Calculated properties

WC predicts that HgZn2SSe2 in Cm, monoclinic has a directionally averaged hole effective mass (harmonic mean) of 0.161 m0.

LDA gives Pb2Bi2S5 in P-3m1, trigonal (remark: doubtful) a directionally averaged hole effective mass (harmonic mean) of 0.809 m0.

r2SCAN predicts that SnPb2Mg2Se2Te3 in Imm2, orthorhombic has a directionally averaged hole effective mass (harmonic mean) of 0.243 m0.

mBEEF predicts that ordered K0.5Li0.5CuCl2 in I222, orthorhombic has a directionally averaged hole effective mass (harmonic mean) of 1.589 m0.

r2SCAN+D3(BJ) predicts that ordered In0.5Ga1.5Te5 in Cm, monoclinic (remark: doubtful) has a directionally averaged hole effective mass (harmonic mean) of 0.429 m0.

r2SCAN gives Cu3VS2Se2 in Cmm2 a directionally averaged hole effective mass (harmonic mean) of 0.635 m0.

r2SCAN+D3(BJ)-ATM gives FrLiMgTe2 in I-4m2, tetragonal a directionally averaged hole effective mass (harmonic mean) of 0.662 m0.

PBEsol predicts that Mg2CuInS4 in I-42m, tetragonal has a directionally averaged hole effective mass (harmonic mean) of 0.582 m0, a polycrystalline shear modulus in the Voigt-Reuss-Hill approximation of 21.24 GPa, a polycrystalline Young's modulus (Hill) of 57.54 GPa, a C11 of 81.54 GPa and a C12 of 59.27 GPa.

PBEsol predicts that Pb3ZrTiSnO9 in Cm has a directionally averaged hole effective mass (harmonic mean) of 0.693 m0 and an alloy formation enthalpy from the Cm parent compounds Pb3Ti2SnO9 and Pb3Zr2SnO9 of 1.687 meV/atom.

rev-vdW-DF2 gives a freestanding sheet of ordered SnS0.4Se1.6 in C2/m, monoclinic (2 layers thick) a directionally averaged hole effective mass (harmonic mean) of 0.347 m0.

SOGGA gives Ba2Sr2Bi2S in I4/mmm a directionally averaged hole effective mass (harmonic mean) of 0.381 m0.

PBEsol predicts that ordered BeHg0.5Zn1.5S3 in C2, monoclinic has a directionally averaged hole effective mass (harmonic mean) of 0.459 m0, a polycrystalline shear modulus in the Voigt-Reuss-Hill approximation of 37.77 GPa, a polycrystalline Young's modulus (Hill) of 97.96 GPa, a ν_H of 0.297 and a longitudinal sound velocity v_l (polycrystalline) of 5.319 km s⁻¹.

r2SCAN gives BaVF6 in R-3, rhombohedral (remark: doubtful) a directionally averaged hole effective mass (harmonic mean) of 8.422 m0.

rMGGAC gives LiAg2PSe4 in I-42m, tetragonal a directionally averaged hole effective mass (harmonic mean) of 0.914 m0 and a median optical transition energy of 5.768 eV.

r2SCAN+D3(BJ) predicts that BiSbSe2Te in R3m, rhombohedral has a directionally averaged hole effective mass (harmonic mean) of 0.305 m0.

PBEsol gives ZrNbO4F in C2/m (remark: doubtful) a directionally averaged hole effective mass (harmonic mean) of 3.273 m0.

vdW-DF3-opt2 gives GaB5N6 in P-62m, hexagonal (remark: doubtful) a directionally averaged hole effective mass (harmonic mean) of 0.942 m0.

r2SCAN gives rhombohedral BiAlO3 in R3c, rhombohedral a directionally averaged hole effective mass (harmonic mean) of 1.558 m0.

r2SCAN gives K2PdTe2 in Immm, orthorhombic (remark: doubtful) a directionally averaged hole effective mass (harmonic mean) of 0.536 m0.

r2SCAN gives InAlGa4PAs5 in Cm, monoclinic a directionally averaged hole effective mass (harmonic mean) of 0.155 m0 and an alloy formation enthalpy from the Cm parent compounds InAl5PAs5 and InGa5PAs5 of -0.113 meV/atom.

rVV10 predicts that Li4H16AsP3C4O12 in P1, triclinic (remark: doubtful: the cell isn't fully relaxed) has a directionally averaged hole effective mass (harmonic mean) of 6.667 m0 and an alloy formation enthalpy from the P21/c parent compounds LiH4PCO3 and LiH4AsCO3 of 0.658 meV/atom.

r2SCAN+D3(BJ) gives a sheet of Ge3As2P in C2/m (2 layers) a directionally averaged hole effective mass (harmonic mean) of 0.832 m0.

r2SCAN+rVV10 gives a sheet of ZrSnPtS6 in Cm (2 layers) a directionally averaged hole effective mass (harmonic mean) of 0.415 m0.

PBEsol predicts that BeZn4S5 in I-4m2, tetragonal has a directionally averaged hole effective mass (harmonic mean) of 0.408 m0, a polycrystalline shear modulus in the Voigt-Reuss-Hill approximation of 38.65 GPa, a polycrystalline Young's modulus (Hill) of 100.2 GPa, a C11 of 141.4 GPa and a C12 of 37.59 GPa.

r2SCAN gives wurtz-stannite Ag2HgGeS4 in Pmn21 a directionally averaged hole effective mass (harmonic mean) of 0.359 m0 and a median optical transition energy of 4.985 eV.

HSE06 predicts that Cs2PoAt6 in Fm-3m, cubic (remark: doubtful) has a directionally averaged hole effective mass (harmonic mean) of 0.769 m0.

r2SCAN predicts that Ni2SnO4 in Fd-3m has a directionally averaged hole effective mass (harmonic mean) of 2.024 m0, a polycrystalline shear modulus in the Voigt-Reuss-Hill approximation of 58.58 GPa, a polycrystalline Young's modulus (Hill) of 159.2 GPa, a C11 of 235.7 GPa, a C12 of 164.0 GPa and a C44 of 81.39 GPa.

PBEsol gives K4InBr5 in I4/m, tetragonal a directionally averaged hole effective mass (harmonic mean) of 0.722 m0.

EV93 predicts that ordered Li2CdSiSe0.5S2.5Te in P1, triclinic has a directionally averaged hole effective mass (harmonic mean) of 1.081 m0.

r2SCAN gives gallium trifluoride in R-3m, rhombohedral (remark: doubtful) a directionally averaged hole effective mass (harmonic mean) of 2.473 m0.

PBEsol gives CuBSTe in I2_12_12_1, orthorhombic a directionally averaged hole effective mass (harmonic mean) of 0.302 m0, a polycrystalline shear modulus in the Voigt-Reuss-Hill approximation of 43.51 GPa, a polycrystalline Young's modulus (Hill) of 113.0 GPa, an ω_max(Γ) of the simulation cell of 614.9 cm^-1, a ν_H of 0.299 and a longitudinal sound velocity v_l (polycrystalline) of 5.165 km s⁻¹.

r2SCAN+D3(BJ) gives Sn3Se4S2 in Cm, monoclinic a directionally averaged hole effective mass (harmonic mean) of 0.573 m0 and an alloy formation enthalpy from the R-3m parent compounds SnS2 and SnSe2 of 7.881 meV/atom.